formula	space group	method	photon-energy span of the hyperbolic band [eV]	C* (CIE L*C*h)	CIELAB L*	a*	yellowness (b*)	lowest plasma energy ħω_p over all polarisations [eV]
orthorhombic VNiOSeBr	Pmmn, No. 59	r²SCAN	0.17	9	51	3	-8	0.07
rhombohedral AlInAu	R3̄m, No. 166	r²SCAN	0.00	17	74	5	-16	7.45
tetragonal AlMo₂Nb	P4₂/mmc, No. 131	r²SCAN	0.00	2	80	2	-1	2.74
cubic tantalum monocarbide	-	r²SCAN+rVV10	0.00	29	82	-2	29	8.48
NbMo2Ga	P42/mmc	r²SCAN	0.00	3	80	1	-2	2.62
Cu9Al3Sn	P-43m	r²SCAN	0.00	3	82	1	-3	3.97
UNi2Si2	I4/mmm	r²SCAN	0.00	12	75	-1	12	2.49
orthorhombic InCd	Cmcm, No. 63	r²SCAN	0.00	1	94	-1	-1	7.69
orthorhombic AuY₃O	Cmcm, No. 63	r²SCAN	0.00	10	76	-1	10	1.34
orthorhombic Sr₂LiGe₆	Amm2, No. 38	r²SCAN	1.43	8	82	1	8	1.08
tetragonal HgMg₂	I4/mmm, No. 139	r²SCAN	0.11	1	93	0.00	-1	3.38
rhombohedral Zn₁₅CdCu₂₀Mg₄	R3̄m, No. 166	r²SCAN	0.00	33	81	30	11	7.96